{"formula": "AuSn4Sb2", "sg": "C2/m", "xc": "v2-sregTM", "electronic DOS in a window of about ±0.2 eV centered on the Fermi energy [states/eV per atom]": 0.392}
{"formula": "Gd2CoAl4Ge2", "sg": "I4/mmm", "xc": "PET-OMat-S (machine-learned potential)", "volume [Å³ per atom]": 18.9}
{"formula": "NaYCo4O8", "sg": "F-43m", "case": "manganese at the cobalt position, 1/8 substitution", "xc": "hybrid DFT (HSE06)", "theoretical HOMO-LUMO energy gap ΔEHL [eV]": 1.944, "net magnetic moment of the simulation cell (spin only) [Bohr magnetons]": 2, "largest atomic spin magnetic moment [Bohr magnetons]": 1.972}
{"formula": "Pd2Ni3GeSi3", "sg": "Amm2", "case": "neutral vacant germanium site, supercell size: 36 atoms, reference: pure elements", "xc": "PET-OMat-S (machine-learned potential)", "formation energy E_f [eV]": -0.40}
{"formula": "CaAl3Ge", "sg": "P1", "case": "Sr substituting for Ca, 1 in 5", "xc": "hybrid DFT (HSE06)", "substitutional energy [eV]": -0.21}
{"formula": "ordered Mg0.125Cd0.875O", "sg": "P3m1", "case": "gold at the cadmium position (site 2 of 3), 1/21 substitution", "xc": "PBEsol+D3(BJ)", "remark": "doubtful: the moment doesn't fit the electron count, so bands are partly filled on this k-mesh", "net magnetic moment of the simulation cell (spin only) [Bohr magnetons]": 0.781, "largest atomic spin magnetic moment [Bohr magnetons]": 0.253}
{"formula": "Hf3VAl2C2", "sg": "P3m1", "case": "(11-20) facet, 6.3-Å-thick slab", "xc": "hybrid DFT (HSE06)", "theoretical E_gap [eV]": 0.00}
{"formula": "Zr5Ga3O", "sg": "P6_3/mcm", "case": "hafnium at the zirconium position (17-fold site), 1/20 substitution", "xc": "DFT (PBEsol)", "substitutional energy [eV]": 0.24}